With r²SCAN+rVV10, we obtain for the ZnTe(110) (F4̄3m)/LaYO₃(001) (Pnma) interface a dipole potential step across the interface of 1.16 eV.
Calculations on a PbI₂/BiTeCl van der Waals heterostructure with r²SCAN+rVV10 yield an interlayer dipole step of -0.019 eV.
With r²SCAN+rVV10, we obtain for the CrN(100) (Fm3̄m)/TlBr(110) (Pm3̄m) interface a dipole potential step across the interface of -0.03 eV.
With r²SCAN+rVV10, we obtain for a BiClTe/HfS₃ van der Waals heterostructure an interlayer dipole step of 0.034 eV.